Calculated properties

compound, space group, case, method, remark, result
anatase TiO2 with 2 Ga for Ti and 2 interstitial Li in 8 formula units, -, "lowest arrangement found, stress-free, space group P-1", r²SCAN+rVV10, not checked against measurements, shortest lattice parameter 3.797 Å; median cell edge length 3.871 Å; largest lattice constant 9.372 Å; V/Z 34.44 Å3; maximum displacement d_max from ideal sites 0.26 Å
methylated amorphous SiO2 with 2.8 × 10¹⁴ Si-CH3/cm² and 1.4 × 10¹⁴ OH/cm² (SiOCH model), -, "reaction OctPO3H2 → C8H18O3P* + H* (by O-H scission, opening one of the surface's Si-O bonds; OctPO3H2 = octylphosphonic acid), 2.90 nm² cell, gas at 10 Pa", transition-state theory on HSE06-D3(BJ)//r²SCAN+rVV10, "r2SCAN+rVV10 missed its lab check on sticking probabilities; one patch of a glass that a learned potential made; the product can fall back, so it assumes a further step that takes 1 s; the slab may have a lower form; with estimated vibrations", "base-10 logarithm of the per-site net rate in s⁻¹ at 150 °C, assuming no competing reactions -16.3; base-10 logarithm of the per-site net rate in s⁻¹ at 250 °C, assuming no competing reactions -15.4; base-10 logarithm of the per-site net rate in s⁻¹ at 350 °C, assuming no competing reactions -15.9; base-10 logarithm of the per-site net rate in s⁻¹ at 450 °C, assuming no competing reactions -16.2"
monoclinic HfO2, -, "Hf_i defect, net spin 0 μB at charge +2 and 1 μB at charge +1", DD-r²SCAN, "a lower electronic state was found; such barriers missed their lab check, and real ones can be far lower", Marcus activation energy for electron capture by the defect in charge state +2 0.31 eV
wurtzite AlN, P63mc, "interstitial Mo, with the pure elements as reservoirs", r²SCAN with HSE06 band edges, a lower state may be missing; an unsure finite-size correction; not checked against measurements, defect formation energy E^f for a mid-gap Fermi level 9.11 eV; preferred defect charge q with the electron chemical potential at mid-gap 2 e